DFT results

| crystal | symmetry | system | functional | remark | hole conductivity effective mass (directional harmonic mean) [m_e] | experiment |
|---|---|---|---|---|---|---|
| RbTlCu4Cl4I2 | No. 6 | - | LDA | doubtful | 6.138 | - |
| Y3LuSc2O9 | No. 156 | - | PBEsol | - | 1.136 | - |
| CdAs2 (cadmium diarsenide) | No. 98 | +1.6% biaxial strain parallel to (100), zero out-of-plane strain | GLLB-SC | doubtful | 0.835 | unstrained CdAs2 (tetragonal, I4122): hole mass = 0.346 m_e (single crystal, transverse, cyclotron resonance) |
| MgIn2SiN4 | No. 121 | +2.4% biaxial strain parallel to (001), zero out-of-plane strain | MS0 | - | 0.921 | - |